MACE-MPA-0 (machine-learned potential) run on Cu6Ag4ZnCd [Amm2] finished: bulk modulus B0 = 99 GPa
r2SCAN+rVV10 run on W2VSnS8 [Cm] finished: density of states within about 0.4 eV of the Fermi energy = 0.420 states/eV per atom
MVS run on Ni2 P1 Pd1 [Cmcm], (001) surface plane, 9.7 Å film finished: density of states within about 0.2 eV of the Fermi energy = 0.563 states/eV per atom
DFT-PBEsol run on Ag1 Au1 Cu1 I4 [C2] finished: cell volume per atom = 31.4 Å3/atom